DFT results

| Crystal | Symmetry | System | Functional | Remark | Lowest principal value of the saddle's elastic dipole less the ground state's orientation average (positive if it expands the crystal) [eV] | Middle principal value of the saddle's elastic dipole less the ground state's orientation average (positive if it expands the crystal) [eV] | Highest principal value of the saddle's elastic dipole less the ground state's orientation average (positive if it expands the crystal) [eV] |
|---|---|---|---|---|---|---|---|
| rutile germanium(IV) oxide | - | Be interstitial migration, path: the lowest for long-range travel along one line, charge +2 | r2SCAN | not checked against measurements | -3.1 | 0.4 | 3.3 |
| theta-TaN | P-6m2 | Zr migration by the vacancy mechanism, path: the lowest for long-range travel, on Ta's site, paired with a vacancy of Ta | RPBE | a rival form or path lies close; not checked against measurements | -0.5 | 1.6 | 18.0 |